r²SCAN run on FeCoNi₂ (R-3m) finished: net spin moment = 1.48 μB/atom
PBE+D3 run on CsPbI₃ (I4/mcm), uniaxial strain ε = +1.2% along [100] finished: hole effective mass (harmonic mean over directions) = 0.198 m_0
PBE run on Zr₁₀Al₆O (P-31m), (11-20) plane strained biaxially by -2.4% finished: N(E) within ~0.4 eV of EF = 0.821 states/eV per atom, average in-plane normal stress (+ tensile, − compressive) = -5.005 GPa
PBEsol+U run on goethite (HFeO₂) (Pnma), (010) plane strained biaxially by +2% finished: net spin moment = 0.00 μB/atom
PET-OMat-S (machine-learned potential) run on antiperovskite Y₃InC, (110) plane strained biaxially by -2.4% (remark: without LO-TO splitting) finished: highest optical phonon frequency at Γ = 383 1/cm
PBEsol+D3 run on lithium formate monohydrate (LiCH₃O₃), (001) plane strained biaxially by -0.5% (remark: doubtful) finished: hole effective mass (harmonic mean over directions) = 5.115 m_0
LDA run on PbMgSSe (R3m) (remark: doubtful: it includes the strain energy of another functional's geometry) finished: formation enthalpy = -0.83 eV per atom
GW (G0W0 from PBE) run on AuScCl₄ (C2/m) finished: theoretical lowest direct bandgap = 3.175 eV